Simulation summary

the reaction Ru(EtCp)2* → Ru(cyclo[C(CH2CH3)CCHCHCH])(EtCp)* + H* on Ru(10-15) was studied in r²SCAN+rVV10//rev-vdW-DF2 (remark: the same calculation in rev-vdW-DF2 missed its lab check; the barrier may be too low, as DFT didn't follow the whole path), where its activation barrier relative to the adsorbed reactant equals 0.62 eV and its apparent activation energy relative to the gas-phase reactant equals -3.02 eV. the reaction chd* → cyclo[CH2CHCHCHCHCH]* + H* on Mo(110) precovered with 10.7 H per nm² (1.12 nm² cell, chd: 1,3-cyclohexadiene) was studied in rev-vdW-DF2 (remark: this method missed its lab check on clean surfaces' barriers), where its activation barrier relative to the adsorbed reactant equals 0.19 eV and its transition-state destabilization relative to the clean surface, both energies referenced to the gas (positive = less stable) equals 0.31 eV.